Simulation summary

bare Cu(100), ordered monolayer of the thiol C8H18S (R-SH → RS* + ½ H2, R = octyl), 4.51 molecules per nm², 2 per cell by BEEF-vdW on rev-vdW-DF2 geometries (remark: this kind of calculation missed its lab check; without the metal adatoms that real thiolates bind; such changes were mostly too negative) → change in work function on coating -1.76 eV
hydroxylated α-Al2O3(0001) surface with 15.3 bridging OH groups per nm², ordered monolayer of the aminosilane C8H21NSi (O-H* + R-SiMe2(NMe2) → O-SiMe2R* + HNMe2, R = butyl), 2.56 molecules/nm², 2 per cell by optB88-vdW on rev-vdW-DF2 geometries (remark: this kind of calculation missed its lab check; such changes were mostly too negative) → change in work function on coating (the step in the vacuum level, with no band bending) 0.33 eV
bare monoclinic HfO2(001), ordered monolayer of the thiol C11H24S (R-SH → RS* + H*, R = undecyl, H* on a surface anion), 2.53 molecules per nm², 2 per cell by optB88-vdW on rev-vdW-DF2 geometries (remark: this kind of calculation missed its lab check; such changes were mostly too negative; includes a rearrangement of the surface) → change in work function on coating (the step in the vacuum level, with no band bending) -0.52 eV
bare W(110), ordered monolayer of the alcohol C18H38O (R-OH → RO* + ½ H2, R = octadecyl), 4.04 molecules per nm², 2 per cell by optB88-vdW on rev-vdW-DF2 geometries (remark: this kind of calculation missed its lab check; such changes were mostly too negative; noisy by about 0.05 eV) → change in work function on coating -2.14 eV